Calculated properties

When a recoiling O atom in MgO [Fm-3m] (bonded to 6 Mg, 184-atom cell at 0 K, kicked about 3° off [211], 33° from pointing at a bonded neighbour, on a line that passes 1.1 Å from the Mg atom 1.8 Å ahead) is calculated with r2SCAN molecular dynamics (remark: the pseudopotentials are a few % off in the closest collision), the farthest excursion of the struck atom (after a recoil of 67.5 eV) is 3.76 Å and the farthest excursion of the struck atom (after a recoil of 74 eV) is 5.54 Å. We ran r2SCAN molecular dynamics on a recoiling Al atom in alumina (corundum structure, bonded to 6 O, 190-atom cell at 0 K, kicked along [0.57 0.43 -1 -0.31], 3° from pointing at a bonded neighbour, on a line that passes 0.1 Å from the O atom 1.9 Å ahead) and found that its farthest excursion of the struck atom (after a recoil of 39.1 eV) is 1.16 Å and its farthest excursion of the struck atom (after a recoil of 42.8 eV) is 1.20 Å. We ran r2SCAN molecular dynamics on a recoiling N atom in AlN [P63mc] (wurtzite structure, bonded to 4 Al, 192-atom cell at 0 K, kicked about 3° off [000-1], 3° from pointing at a bonded neighbour, on a line that passes 0.1 Å from the Al atom 1.9 Å ahead) and found that its farthest excursion of the struck atom (after a recoil of 35.7 eV) is 1.46 Å, its farthest excursion of the struck atom (after a recoil of 42.8 eV) is 1.52 Å, its farthest excursion of the struck atom (after a recoil of 51.4 eV) is 1.57 Å, its farthest excursion of the struck atom (after a recoil of 61.6 eV) is 1.63 Å, its farthest excursion of the struck atom (after a recoil of 74 eV) is 1.70 Å and its farthest excursion of the struck atom (after a recoil of 88.7 eV) is 1.84 Å. When a recoiling Si atom in silicon [Fd3̄m, No. 227] (bonded to 4 Si, 144-atom cell at 0 K, kicked about 3° off [311], 32° from pointing at a bonded neighbour, on a line that passes 1.2 Å from the Si atom 2.0 Å ahead) is calculated with r2SCAN molecular dynamics, the farthest excursion of the struck atom (after a recoil of 6.91 eV) is 1.12 Å, the farthest excursion of the struck atom (after a recoil of 9.95 eV) is 1.67 Å, the farthest excursion of the struck atom (after a recoil of 10.9 eV) is 2.04 Å, the farthest excursion of the struck atom (after a recoil of 11.9 eV) is 2.65 Å, the farthest excursion of the struck atom (after a recoil of 14.3 eV) is 3.15 Å and the farthest excursion of the struck atom (after a recoil of 17.2 eV) is 3.49 Å.